Q: What does PET-MAD-S 1.6 (machine-learned potential) give for Hf₄PtPd (space group P4/mmm)?
A: The arithmetic mean of the Voigt and Reuss shear moduli is 46.03 GPa, the Young's modulus (Voigt–Reuss–Hill average) is 123.3 GPa, the elastic stiffness coefficient c11 is 181.0 GPa, the elastic stiffness coefficient c12 is 112.2 GPa, the elastic stiffness coefficient c13 is 110.7 GPa and the elastic stiffness coefficient c33 is 137.1 GPa.

Q: What does GGA-PBEsol give for Na3H2At (space group I4/mmm) (+2% biaxial strain in the (001) plane) (remark: without LO-TO splitting)?
A: The highest phonon wavenumber at q = 0 (without LO–TO splitting) is 767 cm⁻¹.

Q: What does r²SCAN give for CsRbTe (space group P4/nmm) ((001) biaxial strain, ε = -1.5%)?
A: The lowest ω_opt(Γ) (< 0 if imaginary) is 40.98 cm⁻¹, the relative permittivity εr (electronic contribution, averaged over directions) is 3.276, the static refractive index n(0) averaged over directions is 1.810 and the optical birefringence (extraordinary minus ordinary) is 0.009.

Task: estimate the GGA-PBEsol result for ZnTa₂O₆ (space group P4₂/mnm).
Answer: elastic stiffness coefficient c13 151.1 GPa, elastic stiffness coefficient c33 379.8 GPa, elastic stiffness coefficient c44 78.28 GPa, Voigt-Reuss-Hill Poisson ratio ν_VRH 0.314, polycrystalline longitudinal elastic wave velocity vl 6.085 km s⁻¹ and S-wave velocity of the polycrystalline material 3.168 km s⁻¹

Q: What does WC give for RbIrSe₂ (space group P-3m1) (remark: doubtful: it includes the strain energy of another functional's geometry)?
A: The formation energy per atom is -0.60 eV atom⁻¹.

Task: estimate the GGA-PBEsol result for VRu (space group P4/nmm).
Answer: electronic DOS in a window of about ±0.2 eV centered on the Fermi energy 0.834 states/eV per atom, mean carrier speed at the Fermi energy 3.712 10⁵ m/s, orientationally averaged unscreened plasma frequency 5.488 eV, in-plane Drude plasma frequency 5.977 eV, Drude plasma frequency for light polarized along c 4.346 eV and direction-averaged ρλ 7.289 10⁻¹⁶ Ω m²

Q: What does HISS give for Fr₂CdH₄ (space group I4/mmm) ([001]–[110] shear strain: +3.6%)?
A: The computed smallest direct gap is 2.923 eV, the E(ε) − E(0) is 0.550 meV/atom and the shear component of the stress tensor is 0.234 GPa.

Q: What does r2SCAN-L give for Sc₆AsP₂S₃ (space group C2/m)?
A: The volume per atom is 18.5 Å3/atom.

Q: What does MN12-SX give for CaBe₂PAs (space group I4mm)?
A: The computed band-gap energy is 1.22 eV.

Task: estimate the PET-OMAD-S (machine-learned potential) result for InAl₅As₃P₃ (space group P3m1) ((0001) biaxial strain, ε = -1%).
Answer: lowest ω_opt(Γ) (< 0 if imaginary) 34.69 cm⁻¹

Q: What does r2SCAN+D3(BJ) give for Li₃H₂At (space group I4/mmm)?
A: The volume per atom is 14.8 Å3/atom.

Task: estimate the HSE06 result for SrZn₂O₃ (space group Immm) (-4.5% biaxial strain parallel to (001), zero out-of-plane strain).
Answer: computed band-gap energy 3.11 eV

Task: estimate the r²SCAN result for Rh₅Zn (space group P4/mmm) ((001) biaxial strain, ε = +1.6%).
Answer: (001) out-of-plane strain -1.909 %

Q: What does vdW-DF-cx give for SrPb₅Te₆ (space group C2/m)?
A: The formation energy per atom is -0.64 eV atom⁻¹.

Task: estimate the r²SCAN result for CaSiAs2 (space group I-42d).
Answer: density 3.748 g cm⁻³, mean nearest-neighbour distance 2.494 angstrom, lattice constant a 6.818 angstrom, c 8.309 angstrom and mean distance between the calcium site and the 4 closest atoms 2.967 angstrom

Task: estimate the r2SCAN+D3(BJ) result for Pd2PtTeS5 (space group Cm).
Answer: Pt–neighbour distance averaged over the 6 closest atoms 2.393 angstrom and Pd–neighbour distance averaged over the 6 closest atoms 2.496 angstrom

Task: estimate the optB88-vdW result for LaMgPtGe₂ (space group I-4m2).
Answer: computed band-gap energy 0.00 eV

Q: What does r²SCAN give for IrIn₆ (space group P4/mmm) ((110) biaxial strain, ε = +1.5%)?
A: The lattice constant a is 4.580 angstrom, the c is 8.116 angstrom, the density is 8.601 g cm⁻³, the mean nearest-neighbour distance is 2.887 angstrom, the minimum first-shell coordination distance d_min of Ir is 2.768 angstrom and the largest Ir–ligand distance in the first coordination shell is 2.768 angstrom.

Task: estimate the PBEsol+SOC result for VSn3 (space group I4/mmm) (remark: doubtful: differences from other cells or methods may come from unequal k-meshes, smearings or other settings).
Answer: maximum site-projected spin moment 2.503 μ_B

Q: What does r2SCAN+D3(BJ)-ATM give for NbAsP (space group P-1)?
A: The computed band-gap energy is 0.00 eV.

Task: estimate the GGA-PBEsol result for Y₂IrAuC (space group P4/mmm) (remark: without LO-TO splitting).
Answer: highest phonon wavenumber at q = 0 (without LO–TO splitting) 869 cm⁻¹

Task: estimate the PET-OMat-S (machine-learned potential) result for cristobalite-type PNO (space group I2₁2₁2₁) (-1.6% uniaxial deformation along [100]).
Answer: E(ε) − E(0) 0.967 meV/atom and σ_uniaxial (tensile > 0) -1.496 GPa

Q: What does SevenNet-0 (machine-learned potential) give for Mo₂IrZn (space group P4/mmm)?
A: The volume per atom is 14.9 Å3/atom.

Task: estimate the GGA-PBEsol result for α-TiAu (+0.8% uniaxial deformation along [001]).
Answer: electronic DOS in a window of about ±0.2 eV centered on the Fermi energy 0.521 states/eV per atom, mean carrier speed at the Fermi energy 4.269 10⁵ m/s, E(ε) − E(0) 0.430 meV/atom and σ_uniaxial (tensile > 0) 1.024 GPa

Q: What does r2SCAN+rVV10 give for Sn2Ge2STeSe2 (space group Pm)?
A: The formation energy per atom is -0.31 eV atom⁻¹.

Task: estimate the r2SCAN+rVV10+SOC result for Na₃In₂GaO₆ (space group P-31m) (-1% uniaxial deformation along [0001]).
Answer: E(ε) − E(0) 0.856 meV/atom and σ_uniaxial (tensile > 0) -2.344 GPa

Task: estimate the PET-MAD-S 1.6 (machine-learned potential) result for Hf2ZrRh6Ga3 (space group Immm).
Answer: arithmetic mean of the Voigt and Reuss shear moduli 64.07 GPa, Young's modulus (Voigt–Reuss–Hill average) 172.2 GPa, ω_max(Γ) of the simulation cell 215.7 cm⁻¹, energy of mixing ΔE_mix (reference states: HfRh₂Ga and ZrRh₂Ga, both in space group I4/mmm) -2.371 meV/atom, Voigt-Reuss-Hill Poisson ratio ν_VRH 0.344 and polycrystalline longitudinal elastic wave velocity vl 4.857 km s⁻¹

Task: estimate the rMS-RPBEl result for BaSrCa₂Zn (space group P4/mmm).
Answer: formation energy per atom -0.02 eV atom⁻¹

Q: What does LDA give for ScGaCO (space group P6₃mc) (cell parameters taken from ScAlCO)?
A: The computed smallest direct gap is 2.457 eV.

Task: estimate the r²SCAN result for Sr₃Zn₃BiAs₂H₃ (space group R3) (at p = 10 GPa).
Answer: volume per atom 17.1 Å3/atom

Task: estimate the GGA-PBEsol result for ordered Mg₀.₅Hg₀.₅S₀.₇₅Se₀.₂₅ (space group R3m) (remark: doubtful: the gap is so narrow that the bands may be inverted).
Answer: hole effective mass mh* harmonically averaged over directions 0.166 mₑ

Task: estimate the LDA result for N₂SeS₂O₂ (space group C2/c).
Answer: volume per atom 16.0 Å3/atom